DFT results

## Ba4Fe2Te5I4 [I4/m]
r2SCAN+rVV10 results
calculated minimum direct band gap: 0.56 eV

## orthorhombic SmDy₂O₄I [Cmcm]
PBE results
theoretical density: 7.41 g cm⁻³

## Mg2NBr [P-3m1]
r2SCAN results
net spin moment: 0.00 Bohr magnetons per atom

## tetragonal LaGaAlH [I4₁md], element: H
r2SCAN results
energy above hull after full H removal: 17 meV per atom

## monoclinic EuSi(PO₄)₂ [C2/m]
HSE06 results
calculated band gap: 3.87 eV

## tetragonal NaTcO₄ [I4̄2m]
r2SCAN results
bulk modulus: 25 GPa

## monoclinic AgCoF₃ [P2₁/m]
r2SCAN+U results
theoretical density: 5.99 g cm⁻³
decomposition energy ΔE_d (compound minus competing phases): 5 meV per atom

## hexagonal AcAuSn [P6₃mc]
r2SCAN+rVV10 results
formation energy: -0.94 eV/atom